At the r2SCAN level, terbium metaborate (No. 60) (remark: 4f moments left out) shows a net moment of 0.00 μB per atom. At the r2SCAN level, AlCu₃Te₄ (No. 31) shows a net moment of 0.00 μB per atom. At the r2SCAN level, BiHf₃ (No. 82) shows a net moment of 0.00 μB per atom. At the HSE06 level, Bi₂Sr₂O₅ (No. 62) shows a net moment of 0.00 μB per atom. According to HSE06, Li2ScMgSnSb (R3m) has a net moment of 0.00 μB per atom. At the HSE06 level, OsSiS (Pmn21) shows a net moment of 0.00 μB per atom. According to r2SCAN, TiPt₂O₆ (No. 34) has a net moment of 0.00 μB per atom. At the r2SCAN level, half-Heusler SnCoTa (No. 216) shows a net moment of 0.00 μB per atom. At the r2SCAN level, AlMg₂B₆ (No. 191) shows a net moment of 0.00 μB per atom. According to r2SCAN, Zn₃Au₂ (No. 139) has a net moment of 0.00 μB per atom. At the r²SCAN+rVV10 level, SnIn₂MgAs₄ (No. 121) shows a net moment of 0.00 μB per atom. According to r2SCAN, cubic perovskite potassium iron(II) fluoride has a net moment of 0.00 μB per atom. At the r²SCAN+rVV10 level, SnTlO₃ (No. 221) shows a net moment of 0.00 μB per atom. According to r2SCAN, ZrBiSrCs₃Te₃ (No. 2) has a net moment of 0.00 μB per atom. At the HSE06 level, TaAlZn₂N₄ (No. 6) shows a net moment of 0.00 μB per atom. According to r2SCAN, Y₃CaCO₃ (No. 221) has a net moment of 0.00 μB per atom.